Simulation summary

Compound	Space group	System	Method	Remark	Result
Ti5Ir4Al	P4/mmm	-	PET-OMat-S (machine-learned potential)	-	elastic stiffness coefficient c11 148.6 GPa; elastic stiffness coefficient c12 259.0 GPa; elastic stiffness coefficient c13 125.3 GPa; elastic stiffness coefficient c33 304.2 GPa; elastic stiffness coefficient c44 68.87 GPa
NaScSe2	P3m1	-	DFT (r2SCAN)	doubtful: the cell is unstable against strain in DFT	elastic stiffness coefficient c11 83.61 GPa; elastic stiffness coefficient c12 26.17 GPa; elastic stiffness coefficient c13 23.28 GPa; elastic stiffness coefficient c33 87.21 GPa; elastic stiffness coefficient c44 -10.44 GPa
VAu3	Pm-3m	on the lattice of VPt3	hybrid DFT (HSE06)	doubtful: the result may have an error that comes from the set-up or the analysis	elastic stiffness coefficient c11 227.0 GPa; elastic stiffness coefficient c12 195.9 GPa
BaCdPCl	R3m	on the lattice of BaSrPCl	DFT-PBEsol	-	elastic stiffness coefficient c11 61.65 GPa; elastic stiffness coefficient c12 12.29 GPa; elastic stiffness coefficient c13 0.15 GPa; elastic stiffness coefficient c33 1.17 GPa; elastic stiffness coefficient c44 0.19 GPa
Na2CaGe	Fm-3m	-	vdW-DF-C09	-	elastic stiffness coefficient c11 25.77 GPa; elastic stiffness coefficient c12 27.62 GPa; elastic stiffness coefficient c44 36.83 GPa
Sn2LaTaO6	R-3	-	SevenNet-0 (machine-learned potential)	-	elastic stiffness coefficient c11 96.63 GPa; elastic stiffness coefficient c12 94.03 GPa; elastic stiffness coefficient c13 34.69 GPa; elastic stiffness coefficient c33 90.81 GPa; elastic stiffness coefficient c44 38.81 GPa
NbCu	P4/nmm	-	DFT-PBEsol	doubtful: the cell is unstable against strain in DFT	elastic stiffness coefficient c11 149.4 GPa; elastic stiffness coefficient c12 219.0 GPa; elastic stiffness coefficient c13 135.5 GPa; elastic stiffness coefficient c33 283.2 GPa; elastic stiffness coefficient c44 59.76 GPa
NiAg6	R-3m	-	PET-OMat-S (machine-learned potential)	-	elastic stiffness coefficient c11 152.2 GPa; elastic stiffness coefficient c12 82.53 GPa; elastic stiffness coefficient c13 60.97 GPa; elastic stiffness coefficient c33 171.4 GPa; elastic stiffness coefficient c44 13.85 GPa
Ru13Ir3	P4/mmm	-	DFT-PBEsol	doubtful: the cell is unstable against strain in DFT	elastic stiffness coefficient c11 126.6 GPa; elastic stiffness coefficient c12 548.6 GPa; elastic stiffness coefficient c13 217.8 GPa; elastic stiffness coefficient c33 581.8 GPa; elastic stiffness coefficient c44 158.8 GPa
V6NO	R-3	-	DFT (r2SCAN)	doubtful: the cell is unstable against strain in DFT	elastic stiffness coefficient c11 -325.4 GPa; elastic stiffness coefficient c12 848.5 GPa; elastic stiffness coefficient c13 164.5 GPa; elastic stiffness coefficient c33 382.2 GPa; elastic stiffness coefficient c44 -670.8 GPa
CrNi2Ga	Pm-3m	-	MACE-MPA-0 (machine-learned potential)	not the ground state	elastic stiffness coefficient c11 134.9 GPa; elastic stiffness coefficient c12 151.7 GPa; elastic stiffness coefficient c44 103.3 GPa
CaLaN	P4/nmm	-	SG4	-	elastic stiffness coefficient c11 21.40 GPa; elastic stiffness coefficient c12 107.8 GPa; elastic stiffness coefficient c13 7.92 GPa; elastic stiffness coefficient c33 20.41 GPa; elastic stiffness coefficient c44 12.05 GPa
NaScO2	R-3m	-	PBEsol+U	doubtful: the cell is unstable against strain in DFT	elastic stiffness coefficient c11 201.1 GPa; elastic stiffness coefficient c12 55.07 GPa; elastic stiffness coefficient c13 32.39 GPa; elastic stiffness coefficient c33 288.2 GPa; elastic stiffness coefficient c44 -28.93 GPa
ZrPdAuPb	F-43m	-	optB88-vdW	doubtful: the cell is unstable against strain in DFT	elastic stiffness coefficient c11 116.9 GPa; elastic stiffness coefficient c12 124.1 GPa; elastic stiffness coefficient c44 40.90 GPa
Ba6TiO8	Fm-3m	-	hybrid DFT (HSE06)	doubtful: two programs disagree under PBEsol	elastic stiffness coefficient c11 143.2 GPa
Ta3Ni4	I4/mmm	-	EAM (force field)	doubtful: it relaxed to a cell whose proportions differ from the given one's by over 8%	elastic stiffness coefficient c11 122.4 GPa; elastic stiffness coefficient c12 144.5 GPa; elastic stiffness coefficient c13 117.2 GPa; elastic stiffness coefficient c33 168.8 GPa; elastic stiffness coefficient c44 64.64 GPa